Calculated properties

r2SCAN run on RuNi3GeSi3 in R3 finished: mean density of states in a window of roughly ±0.4 eV centred on EF = 0.314 states/eV per atom
LDA run on Zr3N2 in Immm finished: mean density of states in a window of roughly ±0.4 eV centred on EF = 0.444 states/eV per atom
BEEF-vdW run on HfNi2Si2 in I4/mmm finished: mean density of states in a window of roughly ±0.4 eV centred on EF = 0.560 states/eV per atom
r²SCAN+rVV10 run on SrCuGa6 in P4/mmm, neutral gallium vacancy (next to 5 Ga), 32-atom cell finished: mean density of states in a window of roughly ±0.4 eV centred on EF = 0.272 states/eV per atom
HSE06 run on CrPd6Ga in P4/mmm (remark: doubtful: the run may have ended in a false, metastable or unconverged electronic or spin state) finished: mean density of states in a window of roughly ±0.4 eV centred on EF = 0.572 states/eV per atom, spin polarization near EF = 43.34 %, largest single-site spin moment (m_max) = 3.424 μ_B
r²SCAN-L run on Fe6Co4PtNi in P4mm finished: mean density of states in a window of roughly ±0.4 eV centred on EF = 0.794 states/eV per atom, spin polarization near EF = -65.54 %, largest single-site spin moment (m_max) = 3.040 μ_B
r2SCAN run on Ba2Mn2As2N in C2/m finished: mean density of states in a window of roughly ±0.4 eV centred on EF = 0.689 states/eV per atom
PBEsol run on HfZrCS in P-6m2, germanium dopant on a carbon site, 1 in 8 finished: mean density of states in a window of roughly ±0.4 eV centred on EF = 0.227 states/eV per atom